monoclinic Sc3TeSe (No. 11)
functional: r2SCAN
minimum scandium–selenium bond distance d_min: 2.69 Å
minimum scandium–tellurium bond distance d_min: 2.95 Å